With PET-OMat-S (machine-learned potential), we obtain for trigonal TaZr$_{2}$HfN$_{4}$ in P3m1 an elastic stiffness c44 of 117.5 GPa, a Poisson's ratio (Hill) of 0.265, a longitudinal wave velocity of the polycrystalline aggregate of 6.538 km/s, a polycrystalline transverse sound velocity of 3.696 km/s and a Θ$_{D}$ (elastic) of 540.5 K.
Calculations on rhombohedral Ga$_{2}$NP in R3m with r2SCAN yield a lowest zone-centre optic mode frequency (negative when imaginary) of 71.09 1/cm.
Calculations on hexagonal ScCaCsF$_{6}$ in P$\bar{6}$ with PET-MAD-S 1.6 (machine-learned potential) yield a lowest zone-centre optic mode frequency (negative when imaginary) of 66.24 1/cm.
With HSE12, we obtain for tetragonal PtMn$_{2}$Ge in P4/mmm (-2.4% uniaxial strain along [100]) a net magnetization of 2.17 Bohr magnetons per atom.
Calculations on Ta2CO in P3m1 (on the lattice of Ta2CN) with PBEsol yield an e-ph resistivity at room temperature (I ∥ ab) of 54.76 μΩ cm, a c-axis resistivity due to electron-phonon scattering at room temperature of 113.8 μΩ cm, an electron-phonon interaction constant lambda of 0.398 and an electron mean free path at room temperature of 7.712 nm.
With LDA, we obtain for Ca2Rh in I4/mcm a ΔE$_{f}$ of -0.35 eV/atom.
Calculations on trigonal ordered GaTe$_{0.25}$S$_{0.75}$ in P3m1 (-2.25% biaxial strain in the (0001) plane) with r2SCAN+D3(BJ) yield a strain-induced change in total energy of 10.34 meV per atom and a direction-averaged in-plane stress σ$_{ip}$ (positive for tension) of -3.242 GPa.
With r2SCAN+SOC, we obtain for trigonal LuLa$_{3}$O$_{6}$ in P3m1 (at 10 GPa) a volume of 14.4 Å³ per atom.